Calculated properties

LuPO4 (space group I41/a), (001) surface, 13.7 Å film; HSE06; electron affinity 1.71 eV
In2NiY (001) (space group Cmcm, #63), 14.5 Å thick film; mBEEF; work function 4.22 eV